formula  case  functional  remark  initial-state O 1s core-level shift (CLS) from the mean O binding energy in the defect-free film [eV]  O 1s binding energy shift in the initial-state approximation, relative to the same atom without the defect [eV]
amorphous InGaZnO4  O atom (bonded to 1 In, 1 Ga and 1 Zn; 3.54 Å from the defect) at an O vacancy holding one H (charge +1; as H on metal; the missing O was bonded to 2 In and 1 Ga; nearest metals Ga at 1.8 Å, In at 2.2 Å, In at 3.0 Å, Ga at 3.7 Å and Ga at 3.7 Å)  DFT-r2SCAN  not checked against measurements; a learned potential made the glass; without the cell's charged background, about 0.2 eV higher per unit of positive charge; with the core hole its sign may differ  -0.21  0.04